DFT results

first TS of aqueous In-O scission in InF2(H2O)-OIn(OH)2(H2O) (In2O3 cluster model) by H2O2, its O-O bond preserved, 3 further explicit waters, etchant at 1 mol/L, a path on which the metal first binds the new group; at this point: In-O forms / B3LYP-D4/C-PCM / In-O distance (bond to the leaving group): 2.153 Å / magnitude of the imaginary frequency: 78 cm-1 / In-O distance (forming bond): 3.061 Å / angle between the forming bond and the bond to the leaving group: 88 degrees